DFT results

DFT-r2SCAN predicts that a neutral Mg vacancy in CaMgRh2Ge2 (C2/m) (24-atom cell) has an average outward displacement of the defect's nearest neighbors of -0.038 angstrom and a largest displacement of a host atom of 0.063 angstrom.
DFT-r2SCAN predicts that a neutral Y vacancy (VY) in Y2FeAl4Ge2 (I4/mmm) (36-atom cell) has an average outward displacement of the defect's nearest neighbors of -0.054 angstrom and a largest displacement of a host atom of 0.112 angstrom.
DFT-r2SCAN gives a neutral Ga vacancy (site 1 of 2) in In4Ga2AlAs7 (Cm) (42-atom cell) an average outward displacement of the defect's nearest neighbors of -0.565 angstrom and a largest displacement of a host atom of 2.146 angstrom.
r2SCAN+rVV10 predicts that a neutral Mo antisite on the Ta site (MoTa) in Ta2NbMoSe8 (P-6m2) (36-atom cell) has an average outward displacement of the defect's nearest neighbors of -0.033 angstrom and a largest displacement of a host atom of 0.038 angstrom.
DFT-r2SCAN gives a neutral In vacancy (13-fold site) in In2Al (Fddd) (36-atom cell) an average outward displacement of the defect's nearest neighbors of -0.046 angstrom and a largest displacement of a host atom of 0.202 angstrom.
DFT-r2SCAN gives a neutral N-on-C antisite in Nb3CN2 (Cmc21) (24-atom cell) an average outward displacement of the defect's nearest neighbors of 0.010 angstrom and a largest displacement of a host atom of 0.016 angstrom.
DFT-r2SCAN predicts that a neutral Sn-on-Cd antisite in K2CdSn (Cmcm) (32-atom cell) (remark: doubtful: the k-mesh, or the interpolation on it, may be too coarse) has an average outward displacement of the defect's nearest neighbors of 0.133 angstrom and a largest displacement of a host atom of 0.136 angstrom.
DFT-r2SCAN gives a neutral Zn vacancy (VZn) (site 2 of 3) in CdHg2Zn3Se6 (Pmm2) (24-atom cell) an average outward displacement of the defect's nearest neighbors of -0.084 angstrom and a largest displacement of a host atom of 0.158 angstrom.
DFT-PBEsol gives a neutral Ge antisite on the Co site (GeCo) (next to 3 Ge and 6 Hf) in HfCoGe (P-62c) (36-atom cell) an average outward displacement of the defect's nearest neighbors of 0.112 angstrom and a largest displacement of a host atom of 0.154 angstrom.
DFT-r2SCAN predicts that a neutral S vacancy (VS) in Y8NSe3S3 (R-3m) (30-atom cell) has an average outward displacement of the defect's nearest neighbors of -0.032 angstrom and a largest displacement of a host atom of 0.056 angstrom.
DFT-r2SCAN gives a neutral Mn vacancy (VMn) in MnHfAs2 (P-3m1) (32-atom cell) an average outward displacement of the defect's nearest neighbors of 0.059 angstrom and a largest displacement of a host atom of 0.134 angstrom.
r2SCAN+D3(BJ) gives a neutral Br antisite on the S site (BrS) in LuSBr (Pmmn) (24-atom cell) an average outward displacement of the defect's nearest neighbors of 0.115 angstrom and a largest displacement of a host atom of 0.134 angstrom.
r2SCAN+rVV10 gives a neutral Mo-on-Se antisite (site 4 of 4) in TaNb2MoSe8 (Pmm2) (24-atom cell) an average outward displacement of the defect's nearest neighbors of -0.144 angstrom and a largest displacement of a host atom of 0.177 angstrom.
DFT-r2SCAN gives a neutral As vacancy (VAs) (site 1 of 3) in In2PAs (Pm) (24-atom cell) an average outward displacement of the defect's nearest neighbors of -0.182 angstrom and a largest displacement of a host atom of 0.549 angstrom.
DFT-r2SCAN predicts that a neutral Tl vacancy (VTl) (6-fold site) in Tl5Te2Br (I4/mcm) (32-atom cell) has an average outward displacement of the defect's nearest neighbors of 0.012 angstrom and a largest displacement of a host atom of 0.233 angstrom.
DFT-r2SCAN predicts that a neutral Ba vacancy (VBa) (4-fold site) in Ba5TaN4F2 (Amm2) (36-atom cell) has an average outward displacement of the defect's nearest neighbors of 0.246 angstrom and a largest displacement of a host atom of 0.313 angstrom.